First-principles data

- AgSbSe (C2/m): r2SCAN meta-GGA lowest optical phonon at the zone centre (negative if imaginary) 25.94 cm⁻¹
- In₂Ba₂O₅ (Ima2), +2% biaxial strain in the (001) plane, other dimensions held: r2SCAN meta-GGA lowest optical phonon at the zone centre (negative if imaginary) 76.65 cm⁻¹
- GaAl3As3Sb (P3m1), -2.4% biaxial strain in the (0001) plane: PET-MAD-S 1.6 (machine-learned potential) lowest optical phonon at the zone centre (negative if imaginary) 47.18 cm⁻¹
- Ba2H3Br (P-3m1): DFT (PBEsol) lowest optical phonon at the zone centre (negative if imaginary) 70.67 cm⁻¹, mean electronic relative permittivity 4.566, long-wavelength refractive index (mean over directions) 2.137